GGA-PBEsol run on Hf2CuAl3 (space group Cm, No. 8), -3% biaxial strain in the (001) plane finished: cell volume per atom = 16.0 A^3/atom